Simulation summary

SevenNet-l3i5 (machine-learned potential) run on VMo2SiC4 [P3m1, no. 156] (remark: doubtful: it relaxed to a cell whose proportions differ from the given one's by over 8%) finished: heat of formation = 0.2 eV/atom